Calculated properties

| Formula | Space group | Theory | Bulk modulus [GPa] |
|---|---|---|---|
| Th2NiC | Cmcm | DFT-r2SCAN | 112 |
| BaIr2O6 | P-31m | DFT-r2SCAN | 96 |
| WFeSi | Ama2 | DFT-r2SCAN | 276 |
| Mn3GeC | Pm-3m | DFT-r2SCAN | 100 |
| CaMnZnP2 | P2/m | DFT-r2SCAN | 69 |
| FeRuSi | Cmcm | DFT-r2SCAN | 218 |
| SnP2S6 | R3 | DFT-r2SCAN | 17 |
| monoclinic Cr3S4 | - | DFT-r2SCAN | 70 |
| barium hexagallate | P63mc | DFT-r2SCAN | 186 |
| Ca2Fe3IrGe4 | P1 | DFT-r2SCAN | 94 |
| CaBi(PO4)Cl2 | P-1 | r2SCAN+rVV10 | 37 |
| ZrSn2O4 | I4/mmm | DFT-r2SCAN | 60 |
| Ti7Mn8Ga | Pm-3m | DFT-r2SCAN | 62 |
| MgCoRh2 | Fm-3m | DFT-r2SCAN | 171 |
| Fe6H | C2/m | DFT-r2SCAN | 170 |
| NaLi3N | Fd-3m | DFT-r2SCAN | 31 |